C dangling bond back-bonded to three Si atoms near the interface of SiO2 on the polar (0001) and (000-1) faces of 4H-SiC, 0.8 Å into the 4H-SiC from interface 2, the C face, (000-1), of 4H-SiC against SiO2, total charge 0, reaction: C-F → bare C + F in a nearby bond
functional: RPBE + transition-state theory with a kT/h prefactor
remark: one path at one site in one model; not checked against measurements
common logarithm of the forward rate per second at 125 °C: -42.4
common logarithm of the forward rate per second at 400 °C: -19.6